First-principles data

## Ta2TiCo9 (P-3m1), +3% biaxial strain in the (0001) plane
LDA results
density of states within about 0.4 eV of the Fermi level: 1.374 states/eV per atom

## La<sub>4</sub>SnS<sub>3</sub> (I4/mmm, tetragonal)
PBEsol results
density of states within about 0.4 eV of the Fermi level: 0.462 states/eV per atom
shear modulus (Hill average): 39.00 GPa
Young's modulus (Hill average): 99.42 GPa
elastic constant C11: 174.5 GPa
elastic constant C12: 20.11 GPa
elastic constant C13: 20.25 GPa

## 1T-VSe<sub>2</sub>
HSE06 results
density of states within about 0.4 eV of the Fermi level: 0.346 states/eV per atom
spin polarisation near the Fermi level: 83.48 %
largest spin moment on one atom: 1.320 μB

## Ti3CuN2 (P63/mmc)
r2SCAN results
density of states within about 0.4 eV of the Fermi level: 0.586 states/eV per atom

## V<sub>2</sub>MnRu<sub>2</sub>Ir (I4/mmm, tetragonal)
r2SCAN results
remark: not the ground state
density of states within about 0.4 eV of the Fermi level: 0.776 states/eV per atom
spin polarisation near the Fermi level: 41.82 %
highest zone-centre vibration of the computed cell: 275.1 cm⁻¹
largest spin moment on one atom: 3.965 μB

## magnetite (Fe<sub>3</sub>O<sub>4</sub>), +3% uniaxial strain along [001], other dimensions held
HSE06 results
density of states within about 0.4 eV of the Fermi level: 0.188 states/eV per atom
spin polarisation near the Fermi level: -100 %
largest spin moment on one atom: 4.022 μB
energy relative to the unstrained cell: 7.299 meV/atom
uniaxial stress, positive in tension: 7.472 GPa
lab value: unstrained Fe3O4 (Fd-3m): ordered moment = 3.6 μB (single crystal, for Fe, 298 K, B (octahedral) site, possibly 1.2% Ti, room temperature uncertain)

## BaAuSn<sub>2</sub>Ge (I4mm, tetragonal)
r2SCAN results
density of states within about 0.4 eV of the Fermi level: 0.249 states/eV per atom
highest zone-centre vibration of the computed cell: 189.0 cm⁻¹
energy of mixing from BaAuSn3 and BaAuGe3 in the I4mm structure: 8.275 meV/atom

## Sr<sub>3</sub>FeNb<sub>2</sub>O<sub>9</sub> (P-3m1, trigonal)
vdW-DF results
density of states within about 0.4 eV of the Fermi level: 0.167 states/eV per atom
spin polarisation near the Fermi level: -97.30 %
largest spin moment on one atom: 3.695 μB

## BaCaN<sub>4</sub> (C2, monoclinic)
LDA results
density of states within about 0.4 eV of the Fermi level: 0.476 states/eV per atom

## CoPt<sub>3</sub>Si<sub>8</sub> (Cmmm, orthorhombic)
r2SCAN results
density of states within about 0.4 eV of the Fermi level: 0.151 states/eV per atom

## HgBi<sub>2</sub> (P-3m1, trigonal)
r2SCAN+rVV10 results
density of states within about 0.4 eV of the Fermi level: 0.317 states/eV per atom

## Hf<sub>2</sub>TaReS<sub>4</sub>Se<sub>4</sub> (C2/m, monoclinic)
vdW-DF results
density of states within about 0.4 eV of the Fermi level: 0.498 states/eV per atom

## Ge<sub>4</sub>SSe<sub>7</sub> (P3m1, trigonal)
SOGGA11 results
density of states within about 0.4 eV of the Fermi level: 0.328 states/eV per atom

## Sc<sub>2</sub>Ag<sub>2</sub>AlGa (Amm2, orthorhombic)
PBEsol results
density of states within about 0.4 eV of the Fermi level: 0.661 states/eV per atom
highest zone-centre vibration of the computed cell: 311.2 cm⁻¹

## HfZr<sub>3</sub>Ti<sub>2</sub>N<sub>6</sub> (P-3m1, trigonal)
PBEsol results
density of states within about 0.4 eV of the Fermi level: 0.359 states/eV per atom
shear modulus (Hill average): 171.8 GPa
Young's modulus (Hill average): 426.6 GPa
elastic constant C11: 483.7 GPa
elastic constant C12: 143.4 GPa
elastic constant C13: 191.8 GPa

## Ca<sub>3</sub>FeNb<sub>2</sub>O<sub>9</sub> (P-3m1, trigonal)
r2SCAN results
density of states within about 0.4 eV of the Fermi level: 0.148 states/eV per atom
spin polarisation near the Fermi level: -92.43 %
largest spin moment on one atom: 3.783 μB

## CoRhAs<sub>2</sub> (Pmn2<sub>1</sub>, orthorhombic)
PBEsol results
density of states within about 0.4 eV of the Fermi level: 0.543 states/eV per atom
shear modulus (Hill average): 71.59 GPa
Young's modulus (Hill average): 189.1 GPa
highest zone-centre vibration of the computed cell: 301.1 cm⁻¹
energy of mixing from RhAs and CoAs in the Pnma structure: 41.22 meV/atom
Poisson's ratio (Hill average): 0.321

## Ru<sub>4</sub>Zr<sub>3</sub>Ge (Im-3m, cubic)
r2SCAN+D3(BJ) results
density of states within about 0.4 eV of the Fermi level: 0.197 states/eV per atom
energy of mixing from RuGe and RuZr in the Pm-3m structure: -69.26 meV/atom

## AuSn<sub>2</sub>Bi (C2/m, monoclinic)
WC results
density of states within about 0.4 eV of the Fermi level: 0.514 states/eV per atom

## Au3AsSe4 (I-42m)
rev-vdW-DF2 results
density of states within about 0.4 eV of the Fermi level: 0.465 states/eV per atom

## Mo<sub>6</sub>IrPt (Pm-3, cubic)
PBEsol results
density of states within about 0.4 eV of the Fermi level: 1.073 states/eV per atom
shear modulus (Hill average): 100.6 GPa
Young's modulus (Hill average): 271.3 GPa
highest zone-centre vibration of the computed cell: 276.1 cm⁻¹
energy of mixing from Mo3Ir and Mo3Pt in the Pm-3n structure: 8.249 meV/atom
Poisson's ratio (Hill average): 0.348

## Ge<sub>3</sub>As<sub>4</sub> (I-43d, cubic), on the lattice of Zr3As4
LDA results
density of states within about 0.4 eV of the Fermi level: 0.336 states/eV per atom

## Mg<sub>9</sub>InSn<sub>2</sub> (P4/mmm, tetragonal), on the lattice of Mg9InGa2
r2SCAN+rVV10 results
density of states within about 0.4 eV of the Fermi level: 0.346 states/eV per atom

## YTi<sub>2</sub>AlC (P4/mmm, tetragonal)
rSCAN results
density of states within about 0.4 eV of the Fermi level: 0.716 states/eV per atom

## ZrMoS2SeTe (P1)
HSE06+D3(BJ) results
density of states within about 0.4 eV of the Fermi level: 0.379 states/eV per atom

## YScS2 (P4/mmm)
r2SCAN results
density of states within about 0.4 eV of the Fermi level: 0.481 states/eV per atom

## Ta<sub>10</sub>NbV (C2/m, monoclinic)
r2SCAN results
density of states within about 0.4 eV of the Fermi level: 1.324 states/eV per atom

## NbPd<sub>2</sub> (Fmmm, orthorhombic)
PBEsol results
density of states within about 0.4 eV of the Fermi level: 0.669 states/eV per atom

## Zn<sub>3</sub>CuO<sub>4</sub> (Pm-3m, cubic)
rVV10 results
density of states within about 0.4 eV of the Fermi level: 0.199 states/eV per atom
shear modulus (Hill average): 55.36 GPa
Young's modulus (Hill average): 149.6 GPa
highest zone-centre vibration of the computed cell: 429.8 cm⁻¹
Poisson's ratio (Hill average): 0.351
longitudinal speed of sound in a polycrystal: 6.035 km/s

## Ta<sub>2</sub>Nb<sub>3</sub>HfC<sub>6</sub> (P3m1, trigonal), on the lattice of Ta2Nb3VC6
HSEsol results
density of states within about 0.4 eV of the Fermi level: 0.259 states/eV per atom

## Cu<sub>2</sub>ZrTe<sub>3</sub> (C2/m, monoclinic), at 8 GPa
HSEsol results
density of states within about 0.4 eV of the Fermi level: 0.070 states/eV per atom

## Co<sub>2</sub>NiSi<sub>3</sub>P<sub>6</sub> (C2, monoclinic)
PBEsol results
density of states within about 0.4 eV of the Fermi level: 0.472 states/eV per atom